First-principles data

[PET-OMat-S (machine-learned potential)] AuBiS2 (space group P3m1): ΔHf = 0.00 eV/atom